Crystal; Case; Method; Remark; Log10 of an upper bound on the rate constant in s⁻¹ (300 °C, in 100 Pa of N2)
gas-phase reaction Al(CH2CHCH2)I2 → AlI + CH2CHCH2I; -; transition-state theory on ωB97M(2)//PBE0-D3(BJ) with Lindemann falloff; "the same calculation in ωB97M-V missed its lab check on main-group rates; the saddle lies below the separated products; a bond opens before this saddle, over an unknown barrier"; -9.7
gas-phase reaction Al(iPr-amd)Cl2 → Al(CH3)Cl2 + CH3CH(CH3)NC(CH3)NCHCH3; iPr-amd: N,N'-diisopropylacetamidinate; transition-state theory on CCSD(T)//PBE0-D3(BJ) with Lindemann falloff; "the same calculation in ωB97M-V missed its lab check on main-group rates; the saddle lies below the separated products; a bond opens before this saddle, over an unknown barrier"; -11.4
gas-phase reaction HfBr4 → HfBr3 + Br; -; a collision-limit estimate on ωB97M-V//PBE0-D3(BJ) with Lindemann falloff; not checked against measurements; -21.4